Calculated properties

VPO5 (space group P4/nmm), sheet, 1 layer
functional: HSE06+D3
mean distance to the nearest neighbour: 1.535 Å
height between the outermost atoms: 2.132 Å
lattice constant a: 6.144 Å